aqueous reaction H3PO4 + H8O7Si5 (SMILES O[Si]12O[SiH2]O[SiH](O[SiH2]O1)O[SiH2]O2) → H11O11PSi5 (SMILES O=P(O)(O)O[Si]1(O)O[SiH2]O[SiH](O[SiH2]O)O[SiH2]O1), non-ionized species at 1 mol·L⁻¹ in pure water, solvent not modeled explicitly
functional: r2SCAN-D4/SMD//B3LYP-D4
remark: checked against only a few measurements
G(products) − G(reactants) at 25 °C: 13.5 kJ/mol

a-In–Ga–Zn–O with cation ratio In:Ga:Zn = 3:1:1, In atom (bonded to 6 O; 3.94 Å from the defect) at an O vacancy holding one H (charge -1; as H on metal; the missing O was bonded to 2 In and 2 Zn; nearest metals Ga at 1.6 Å, In at 1.6 Å, Zn at 2.1 Å, Ga at 3.2 Å and Zn at 3.4 Å)
functional: r2SCAN meta-GGA
remark: not checked against measurements; a learned potential made the glass; it may ionize in a larger cell; metals trap two of the electrons, and in HSE06 such forms are almost never as stable as charge +1; without the cell's charged background, about 0.2 eV higher per unit of positive charge; with the core hole its sign may differ
initial-state In 1s core-level shift (CLS) from the mean In binding energy in the defect-free film: -0.13 eV
initial-state In 1s core-level binding energy shift relative to the same atom in the defect-free structure: -0.11 eV

non-crystalline HfO₂ with 6.7 surface OH groups per square nanometer, reaction [I]* + Hf(NMe2)4 → NMe2* + [I]Hf(NMe2)3 (Hf(NMe2)4 = tetrakis(dimethylamido)hafnium) at a full inhibitor layer of iodoethane (bound by EtI → C2H5* + I*; 1.7 per nm²), less one molecule per cell,, in-plane cell area 1.19 nm²
functional: optB88-vdW//r2SCAN+rVV10
remark: not checked against measurements; from a constrained structure, not a true saddle; one patch of a glass that a learned potential made; the constraint may raise the top
apparent activation energy relative to the separated reactants: -0.40 eV
activation barrier from the adsorbed state: 1.22 eV

H at an interstitial site near the interface between (0001)-oriented 4H-SiC and its Al₂O₃ overlayer, 4.9 Å into the amorphous Al2O3 from interface 1, the Si face, (0001), of 4H-SiC against Al2O3, bonded to 1 O at charge +1, bonded to 2 Al at charge -1
functional: HISS
remark: one site in one model; its depth differs with its charge; the same calculation in HSE06 missed its lab check
disproportionation energy U_eff for 2 D^q → D^(q+1) + D^(q−1), q = 0: -3.68 eV

non-crystalline SiO₂ with 4.1 surface OH groups per square nanometer, MoCl5 adsorbed on a full inhibitor layer of pinacolborane (bound by HBpin + H* → BC6H12O2* + H2; 2.8 per nm²), at a gas pressure of 10 Pa, in a 1.45 nm² simulation cell
functional: transition-state theory on HSE06-D3(BJ)//r2SCAN+rVV10
remark: not checked against measurements; one patch of a glass that a learned potential made; the reference layer relaxed to a lower form; the slab has a lower form; with estimated vibrations
log10(θ) at adsorption-desorption equilibrium for the intact molecule, 400 °C, reactions ignored: -7.9

polar Pca2₁ phase of ZrO₂ with 3.12 cat.% Sr and compensating vacancies on 1.56% of O sites, (001) film with εxx = εyy = +3% in the film plane, one Zr₃₁SrO₆₃ SQS supercell, homogeneous reversal via space group Pbcm, O atoms traversing the cation planes
functional: DFT-LDA
remark: the same calculation in r2SCAN+rVV10 missed its lab check; real films switch at far lower fields
intrinsic coercive field from the maximum slope of the switching path, forward: 13.6 MV/cm
intrinsic coercive field for backward switching, from the steepest slope of the energy path: 13.6 MV/cm

cubic ZnSe, point defect Moᵢ
functional: r2SCAN with HSE06 band edges
remark: a lower state may be missing
ZPL (h⁺ capture at q = +1): 1.31 eV
lattice reorganization energy λ (h⁺ capture, initial q = +1): 0.30 eV
mean phonon energy ħω for hole capture at q = +1: 23 meV
lower bound on the electron–phonon coupling strength (Huang–Rhys S) for hole capture at defect charge +1: 13.0
classical barrier ΔEb for non-radiative hole capture in the +1 charge state: 0.86 eV
emission linewidth at 300 K for hole capture by the +1 charge state: 0.30 eV

dissociative attachment process e + MoOCl → O + MoCl⁻ in the gas phase
functional: B2GP-PLYP-D3(BJ)//ωB97X-D3(BJ)
remark: not checked against measurements; a ground state's spin is unsure
0 K thermochemical limit for the reaction: 5.33 eV

wurtzite GaN with Ca on 12.5% of the cation sites and Hf on 12.5% of the cation sites, stress-free, one quasi-random Ga36Ca6Hf6N48 cell
functional: r2SCAN meta-GGA
remark: not checked against measurements
electromechanical coupling coefficient k_t²: 5.5 %

gas-phase dissociative ionization e⁻ + MoO2Me → Mo(O)Me + O⁺ + 2 e⁻
functional: r2SCAN-D4//ωB97X-D3(BJ)
remark: not checked against measurements
0 K thermochemical limit for the reaction: 20.45 eV

wurtzite ZnO with Ca on 25% of the cation sites, (0001) film at 0% biaxial strain, one quasi-random Zn36Ca12O48 cell
functional: DFT (PBEsol)
remark: not checked against measurements
longitudinal bulk acoustic wave velocity along the c axis, open circuit: 5.81 km/s

a regular Si-O bond near the interface of SiO2 on the polar faces of 4H-SiC, 0.1 Å into the amorphous SiO2 from interface 1, the Si face, (0001), of 4H-SiC against SiO2, total charge 0, reaction: Si-O + H2 → Si-H + H-O
functional: r2SCAN meta-GGA
remark: one path at one site in one model; not checked against measurements
ETS relative to neutral site + H₂(g): 2.52 eV
ΔEFS vs. neutral site + H₂(g): 1.74 eV